| Formula | Symmetry | Theory | Computed electronic band gap [eV] |
|---|---|---|---|
| LuZr3 | Pmm2 | HSE06 hybrid DFT | 0.00 |